Simulation summary

1. OH-terminated α-cristobalite SiO₂(101) bearing 4.9 single Si–OH groups per square nanometer, C atom (in a molecule with no bond to the surface; bonded to H, 2 C and Hf; one of 10 alike) of intact adsorbed HfCp2Me2, areal coverage of 0.61 per square nanometer: HSE06 ΔSCF on r2SCAN+rVV10 geometries (remark: not checked against measurements) core-level C 1s binding-energy shift (relative to C bonded to H, 2 C and Hf in gaseous HfCp2Me2) -0.39 eV
2. HfO₂, primary O recoil, monoclinic (baddeleyite), β = 99° with a < b < c, 3-coordinated by Hf, N = 192, T = 0 K, recoil direction d = [1 -0.98 0.34], 17° from the direction to a bonded neighbour, 0.6 Å miss distance from the Hf atom 2.0 Å ahead: r2SCAN molecular dynamics max. PKA displacement (E_PKA = 11.9 eV) 1.68 angstrom, max. PKA displacement (E_PKA = 14.3 eV) 1.86 angstrom, max. PKA displacement (E_PKA = 17.2 eV) 2.01 angstrom, max. PKA displacement (E_PKA = 20.6 eV) 2.15 angstrom, max. PKA displacement (E_PKA = 24.8 eV) 2.28 angstrom, max. PKA displacement (E_PKA = 29.7 eV) 2.42 angstrom
3. diamond cubic Si (space group Fd-3m), S on Si's site next to Se on Si's site, charge +1, spin 1/2, about C3v symmetry, nucleus: Se with 3 Si at 2.41 Å, part of the defect, 4.19 Å from the atom with the most spin: HSE06 (remark: probably depends on the cell's size; sensitive to the k-mesh) Voronoi atomic spin population ρ 0.019 electrons, spin-up minus spin-down s occupation in the atom's PAW sphere 0.016 electrons, site-projected net spin of p character (PAW sphere) -0.006 electrons, d-orbital spin population in the atom's PAW sphere 0.002 electrons
4. sapphire (Al₂O₃), Cr dopant on an Al site (Cr_Al), charge +2, spin 1/2, about C1 symmetry, nucleus: Cr with 6 O at 1.68 to 1.98 Å, part of the defect and with the most spin: r2SCAN on HSE06 geometries (remark: transition-metal guests' couplings missed their lab check; the orbital term is left out, and may be large; in a test radical the isotropic part was over 25% off the all-electron value) chromium-53 anisotropic hyperfine coupling T (A∥ = a_iso + 2T) 23.7 MHz
5. adsorbate-free Mo(110), band of the rock of CH3 bonded to Al (the lower in wavenumber of 2 such; one mode per cell) at the reacting site after the step AlMe2(OiPr) → AlMe(OiPr)* + Me*, simulation cell of 1.1 nm²: rev-vdW-DF2 (remark: not checked against measurements; the product may have lower forms) out-of-plane IR intensity per cell 0.3 km/mol
6. otherwise H-covered Ge(001)-2×1, reaction GeH3CH3(g) → GeH2CH3* + H* (dissociative adsorption) at the two atoms of one dimer (bare Ge and bare Ge), 2.56 nm² cell: rev-vdW-DF2//r2SCAN+rVV10 (remark: not checked against measurements) E_ads before reaction (negative = bound) -0.47 eV, reaction energy with the separated reactants as the zero of energy, to the product -1.50 eV
7. A-La₂O₃, Bi dopant on a La site (Bi_La), +2 charge state, on the oxygen site with 4 lanthanum neighbors between 2.37 and 2.45 Å: r2SCAN Q_La (Bader, single atom at r = 4.2 Å from the defect centre) 2.10 e, mean Bader charge on 2 La atoms at 4.3 Å from the defect centre 2.10 e, Q_O (Bader, single atom at r = 5.7 Å from the defect centre) -1.35 e
8. polar orthorhombic (Pca21) ZrO2, (101) film at -2% biaxial strain, uniform polarization reversal through the tetragonal structure: LDA (remark: not checked against measurements) ΔEsw (switching barrier) 41.4 meV per formula unit, spontaneous polarization Ps (half the switched charge along c) 61.1 μC/cm2